BiAsSe (#62) by r2SCAN+rVV10 → E_form of the lowest-energy stoichiometric antisite pair 0.49 eV
Sn2BeMgAs4 (#82), Ga atom occupying a Sn lattice site by the study of a defect (r2SCAN+rVV10, against HSE06's band edges) → mid-gap defect formation energy in the most favourable chemical-potential limit 0.37 eV